near-interface oxygen vacancy in a-Al2O3/a-InGa3Zn2O8, 0.3 Å into the amorphous InGa3Zn2O8 from interface 1, total charge 0, reaction: the O vacancy + H2 → 2 H on its cations
functional: HSE06
remark: one path at one site in one model; not checked against measurements
EIS relative to neutral site + H2(g): 0.47 eV
transition-state energy relative to the isolated neutral site and gas-phase H2: 1.88 eV

interstitial nitrogen just below the aluminum (111) surface, 2.0 nitrogen atoms per nm², in the most stable of the sites lying up to 2.15 Å under the surface
functional: rev-vdW-DF2
N vib. freq. (fixed host, min. of 3 modes): 523 cm⁻¹
N local vibrational mode (LVM) frequency, middle of three, host frozen: 532 cm⁻¹
N vibrational frequency (highest of three modes, frozen lattice): 548 cm⁻¹

gas-phase reaction WOCl4(PMe3) → WOCl4 + PMe3
functional: PBE0-D3(BJ)
reactant W-P distance to the leaving group: 2.594 Å
total Mayer-Wiberg bond order to the leaving ligand: 0.54
relaxed force constant of the breaking bond: 139 N/m
total Bader charge of the departing ligand in the reactant complex: 0.35 e
electronic dissociation energy to unrelaxed fragments: 238 kJ/mol

pristine (100) surface of TiN, reaction Mo(PhEt)2 → C16H19Mo* + H* (by C-H scission, on the surface's metal atoms; Mo(PhEt)2 = bis(ethylbenzene)molybdenum) at a full inhibitor layer of trimethoxy(propyl)silane (bound by Si(nPr)(OMe)3 → SiC5H13O2* + CH3O*; 1.7 per nm²), less one molecule per cell,, A = 1.78 nm² per cell
functional: rev-vdW-DF2//r²SCAN+rVV10
remark: not checked against measurements; an unconfirmed saddle; its electronic state is in doubt
ΔETS (vs. separated reactants): 0.49 eV
reaction barrier from the adsorbed state: 1.29 eV
ΔETS, inhibited minus uninhibited surface, each at its best site: 0.30 eV

simple cubic Sb, relaxed using the r2SCAN functional
functional: r²SCAN+SOC + Boltzmann transport with a constant mean free path
remark: not checked against measurements; without dispersion, so weakly bound layers or chains may lie too far apart; the lattice has imaginary phonons at 295 K in one or more functionals
orbital MR (B ⊥ I, Bλ = 100 T nm, three-axis average): 0.79 %
orbital MR (B ⊥ I, Bλ = 1000 T nm, three-axis average): 23 %
orbital magnetoresistance with field parallel to current (average of three axes, B times mean free path = 100 T nm): 0.091 %
orbital magnetoresistance with field parallel to current (average of three axes, B times mean free path = 1000 T nm): 3.2 %

amorphous In-Ga-Zn oxide (In:Ga:Zn = 2:1:1), O atom (bonded to 2 In, 1 Ga and 1 Zn; 3.50 Å from the defect) at an O vacancy holding two H (charge +2; as one H on metal and a hydroxyl; the missing O was bonded to 1 In, 1 Ga and 1 Zn; nearest metals Ga at 1.8 Å, Zn at 2.1 Å, In at 2.1 Å, Ga at 3.0 Å and Zn at 3.6 Å)
functional: LAK on r²SCAN geometries
remark: such values missed their lab check; a learned potential made the glass; includes a lasting rearrangement of the glass
¹⁷O quadrupole coupling C_Q (eQV_zz/h): 2.49 MHz

reaction Al(CH3)3* → Al(CH3)2* + CH3* on Al-terminated θ-CuAl2(001) precovered with 1.6 dmap per nm², 1.83 nm² cell, dmap: 1-dimethylamino-2-propoxide
functional: RPBE//rev-vdW-DF2
remark: the layer rearranges into a higher form than its reference, and a lower one may exist; the reactant is unbound in this method, so this means little; the top lies below the separated reactants or products
forward barrier Ea,fwd, referenced to the adsorbed reactant: -0.04 eV

Hf0.5Zr0.5O2 in the polar orthorhombic Pca2_1 phase, (111) film, -2% biaxial strain, Hf16Zr16O64 SQS cell, single domain, axis 1 = long axis, axis 3 ∥ P (fluorite reference)
functional: r²SCAN+rVV10
remark: not checked against measurements
elastic stiffness constant C11: 445 GPa
elastic stiffness constant C22: 420 GPa
elastic stiffness constant C33: 392 GPa
elastic stiffness constant C23: 140 GPa
elastic stiffness constant C13: 139 GPa
elastic stiffness constant C12: 185 GPa

As in place of one Si atom 5.0 Å below the Si/Ti-terminated TiSi(210) surface, axes b < c < a
functional: RPBE on rescaled rev-vdW-DF2 geometries
remark: the same calculation in rev-vdW-DF2 missed its lab check on pure metals
E_form(As_Si) with respect to AsH3(g) − 3/2 H2(g) and solid Si: 0.00 eV

TiBr4(ad) + Al(CH3CH(CH2)CH3)2(ad) → TiBr3(ad) + Al(CH3CH(CH2)CH3)2Br(ad) on Al3Ti(110) (Al-terminated)
functional: r²SCAN+rVV10//rev-vdW-DF2
remark: the same calculation in rev-vdW-DF2 missed its lab check; may include the slab's own magnetism; the program warned about an electronic state; close to its periodic image, so may depend on the cell's size; further bonds break past the saddle
Ea relative to separately adsorbed reactants: 0.53 eV

ML HfS2/ML Ga2S3 vdW heterostructure (Ga2S3 in the polar α-In2Se3 phase), 1×1 on 1×1, polar layer lattice-matched by strain and polarized toward HfS2, contact on its tetrahedral side
functional: HSE06-D3(BJ) on r²SCAN+rVV10 geometries
remark: not checked against measurements
electrostatic potential step ΔV (upper minus lower vacuum): 1.630 V

low-density amorphous InGaZnO4 (5.53 g/cm³), nearest metal to an H on metal at an O vacancy holding one H (charge +1)
functional: HSE06 ΔSCF on r²SCAN geometries
remark: not checked against measurements; a learned potential made the glass; without the cell's charged background, about 0.2 eV higher per unit of positive charge; some sites include a lasting rearrangement of the glass
avg. ΔBE(Ga 2p) (14 Ga sites, vs. mean Ga BE of the defect-free film): 0.22 eV
lowest Ga 2p binding energy shift among 14 Ga sites with respect to the Ga average in the defect-free film: -0.35 eV
highest Ga 2p core-level shift among 14 Ga sites, relative to the mean Ga 2p binding energy of the defect-free film: 0.92 eV
Ga 2p XPS binding energy shift from the gallium average of the defect-free film, mean of the 11 sites coordinated to 3 O and 1 H: 0.24 eV
Ga 2p XPS binding energy shift from the gallium average of the defect-free film, mean of the 3 sites coordinated to 4 O and 1 H: 0.16 eV
avg. ΔBE(Zn 2p) (4 Zn sites, vs. mean Zn BE of the defect-free film): 0.63 eV